Calculated properties

* N on O's site near the interface of amorphous HfO2 on amorphous InGa3Zn2O8, 1.1 Å into the amorphous HfO2 from interface 1, at a site bonded to 3 Hf: HSE06 (remark: one site in one model; includes a wider rearrangement of the stack; not converged with the cell's size; this method missed its lab check) vertical CTL (+5 → +4) referenced to the VBM of a-InGa<sub>3</sub>Zn<sub>2</sub>O<sub>8</sub> 3.58 eV, relaxation energy after the vertical transition from charge +5 to +4 1.47 eV, vertical CTL (+4 → +5) referenced to the VBM of a-InGa<sub>3</sub>Zn<sub>2</sub>O<sub>8</sub> 0.78 eV, relaxation energy after the vertical transition from charge +4 to +5 1.32 eV, ΔQ (+5/+4) 4.0 amu^½ Å
* 4H-SiC (P63mc), B on C's site next to vanadium (V, which isn't a vacancy) on Si's site, 4H polytype, charge -1, spin 1/2, on the quasi-cubic site of C and the quasi-cubic site of Si, about Cs symmetry, nucleus: Si with 4 C at 1.86 to 1.90 Å, 3.0 Å from the atom with the most spin, mean of 2 alike: r2SCAN on HSE06 geometries (remark: a mean over unlike nuclei or directions; sensitive to the k-mesh) Voronoi atomic spin population ρ 0.008 electrons
* wurtzite CdS, Pt interstitial (Pt<sub>i</sub>): DD-RSH-CAM (remark: a lower state may be missing; a charge may not be stable; this method missed its lab check on levels) PL FWHM (300 K, electron capture, initial charge +1) 0.37 eV
* cubic TaC (Fm-3m, cubic), migration of the S interstitial, at rest S takes a site of C and pushes that atom out, at the highest saddle for diffusion in three dimensions, S next to 4 C and 3 Ta: r²SCAN lower vibrational energy ħω of S perpendicular to the migration path (host atoms fixed) 63 meV, vibrational quantum of S for the higher of two modes orthogonal to the reaction coordinate (rigid host) 63 meV
* SiO<sub>2</sub> on strained Si<sub>0.75</sub>Ge<sub>0.25</sub>(001), lattice-matched in-plane to Si, Si dangling bond (backed by two Si and one Ge, a centre of the Pb family) with added S near the interface, 0.9 Å into the Si0.75Ge0.25 from interface 1: r²SCAN (remark: one site in one model; one charge is only metastable; a lower structure may be missing; the passivant also bonds to other atoms; the defect moves or rebonds away from this site; the same calculation in HSE06 missed its lab check) energy of the +1/0 transition level relative to the valence-band edge of Si<sub>0.75</sub>Ge<sub>0.25</sub> -0.17 eV
* α-Si<sub>3</sub>N<sub>4</sub> (P31c, trigonal), Ti replacing Si (TiSi), on the 6c site with 4 N neighbours at a mean 1.74 Å, in the growth that favours it most, with chemical potentials relative to the elements of -2.87 eV for Ti and -1.6 eV for Si: r2SCAN with HSE06 band edges (remark: an unsure finite-size correction; not checked against measurements) defect formation energy at the valence band maximum (q = -3) 17.14 eV
* amorphous GaZnO_x (Ga/Zn = 1/2), O atom (bonded to 1 Ga and 2 Zn; 2.42 Å from the defect) at interstitial H (charge +1; as a hydroxyl; nearest metals Zn at 2.4 Å, Zn at 2.5 Å, Zn at 2.6 Å, Zn at 3.2 Å and Zn at 3.2 Å): LAK on r2SCAN geometries (remark: such values missed their lab check; a learned potential made the glass) electric quadrupole coupling constant C_Q of the O-17 nucleus -5.23 MHz
* HfZrO4 (Pc), Mg on Hf's site next to N on O's site, polar orthorhombic phase, Hf and Zr in alternate (001) planes, charge +2, spin 1/2, on the O site with 2 Hf and 1 Zr at a mean 2.11 Å, about C1 symmetry, nucleus: Mg with 6 O at 1.93 to 2.33 Å and 1 N at 2.30 Å, part of the defect, 2.3 Å from the atom with the most spin: r2SCAN on HSE06 geometries e²qQ/h for ²⁵Mg 12.5 MHz, Voronoi atomic spin population ρ 0.004 electrons